Calculated properties

## AgZn2GaS4 in I-42m
DFT (PBEsol) results
C13: 64.62 GPa
C33: 96.89 GPa
C44: 38.35 GPa
ν_VRH: 0.335
longitudinal sound speed in the polycrystalline material: 5.022 km/s
transverse elastic wave velocity in the polycrystal: 2.499 km/s

## BaHfSb2 in R-3m
DFT (PBEsol) results
C13: 44.89 GPa
C33: 92.16 GPa
C44: 45.70 GPa
ν_VRH: 0.287
longitudinal sound speed in the polycrystalline material: 3.486 km/s
transverse elastic wave velocity in the polycrystal: 1.907 km/s

## InScAl6N8 in P3m1
DFT (PBEsol) results
C13: 109.1 GPa
C33: 317.5 GPa
C44: 57.97 GPa
ν_VRH: 0.307
longitudinal sound speed in the polycrystalline material: 8.559 km/s
transverse elastic wave velocity in the polycrystal: 4.520 km/s

## CsRb3Te2 in P-4m2
DFT (PBEsol) results
C13: 8.41 GPa
C33: 20.11 GPa
C44: 4.66 GPa
ν_VRH: 0.317
longitudinal sound speed in the polycrystalline material: 2.359 km/s
transverse elastic wave velocity in the polycrystal: 1.221 km/s

## Ca2CdZnTe4 in I-4
DFT (PBEsol) results
C13: 31.24 GPa
C33: 26.13 GPa
C44: 11.38 GPa
ν_VRH: 0.417
longitudinal sound speed in the polycrystalline material: 2.808 km/s
transverse elastic wave velocity in the polycrystal: 1.060 km/s

## NaTlS in P3m1
DFT (PBEsol) results
C13: 11.26 GPa
C33: 26.53 GPa
C44: 5.58 GPa
ν_VRH: 0.307
longitudinal sound speed in the polycrystalline material: 2.296 km/s
transverse elastic wave velocity in the polycrystal: 1.211 km/s

## CaMgBiCl in R-3m
PBEsol+D3(BJ) results
C13: 28.78 GPa
C33: 72.59 GPa
C44: 29.67 GPa
ν_VRH: 0.280

## ZrHfZn in I4mm
hybrid DFT (HSE06) results
C13: 88.05 GPa
C33: 149.3 GPa
C44: 105.8 GPa
ν_VRH: 0.256
longitudinal sound speed in the polycrystalline material: 4.579 km/s
transverse elastic wave velocity in the polycrystal: 2.624 km/s